Computed values

When the gas-phase ligand exchange In(CH3)3 + SiH(CH3)3 → InH(CH3)2 + Si(CH3)4 is calculated with transition-state theory with Eckart tunneling on PW6B95-D3(BJ)//ωB97X-D3(BJ) (remark: not checked against measurements), the log10(k∞/cm³ molecule⁻¹ s⁻¹) at 100 °C is -34.2, the log10(k∞/cm³ molecule⁻¹ s⁻¹) at 200 °C is -30.3, the log10(k∞/cm³ molecule⁻¹ s⁻¹) at 300 °C is -27.7 and the log10(k∞/cm³ molecule⁻¹ s⁻¹) at 400 °C is -25.9.
When the gas-phase oxidative addition of NH3 to Ru(CH2CHCHCH2)(CO)2 to form RuH(CH2CHCHCH2)(NH2)(CO)2 is calculated with transition-state theory with Eckart tunneling on PW6B95-D3(BJ)//ωB97X-D3(BJ) (remark: the same calculation in ωB97M-V missed its lab check on rates; part of the path wasn't followed, so the barrier may be higher; may be far slower at low pressure), the log10(k∞/cm³ molecule⁻¹ s⁻¹) at 100 °C is -28.5, the log10(k∞/cm³ molecule⁻¹ s⁻¹) at 200 °C is -25.4, the log10(k∞/cm³ molecule⁻¹ s⁻¹) at 300 °C is -23.3 and the log10(k∞/cm³ molecule⁻¹ s⁻¹) at 400 °C is -21.8.
We ran transition-state theory with Eckart tunneling on PBE0-D3(BJ)//ωB97X-D3(BJ) on the gas-phase oxidative addition Ru(tmm)(CO)2 + Si2H6 → Ru(SiH3)2(tmm)(CO)2 (tmm: trimethylenemethane) (remark: the same calculation in ωB97M-V missed its lab check on rates; overstated, as the saddle lies below the reactants; may be far slower at low pressure) and found that its log10(k∞/cm³ molecule⁻¹ s⁻¹) at 100 °C is -11.4, its log10(k∞/cm³ molecule⁻¹ s⁻¹) at 200 °C is -12.2, its log10(k∞/cm³ molecule⁻¹ s⁻¹) at 300 °C is -12.6 and its log10(k∞/cm³ molecule⁻¹ s⁻¹) at 400 °C is -12.9.
When the gas-phase oxidative addition of CH3OH to RhCl(CO)2 to form RhH(CH3O)Cl(CO)2 is calculated with transition-state theory with Eckart tunneling on PW6B95-D3(BJ)//ωB97X-D3(BJ) (remark: the same calculation in ωB97M-V missed its lab check on rates; may be far slower at low pressure), the log10(k∞/cm³ molecule⁻¹ s⁻¹) at 100 °C is -25.9, the log10(k∞/cm³ molecule⁻¹ s⁻¹) at 200 °C is -23.6, the log10(k∞/cm³ molecule⁻¹ s⁻¹) at 300 °C is -22.0 and the log10(k∞/cm³ molecule⁻¹ s⁻¹) at 400 °C is -20.8.